ZrTiCu (I4mm), (110) surface, 8.6 Å film by PET-OMat-S (machine-learned potential) → surface formation energy 1.69 J/m²
Ti<sub>4</sub>In<sub>3</sub>, (0001) slab, thickness ≈ 12 Å, indexed as {0001} in the underlying hexagonal cell, Zn substituted for the outermost In by HSE06 → E<sub>vac</sub> − E<sub>F</sub> 4.01 eV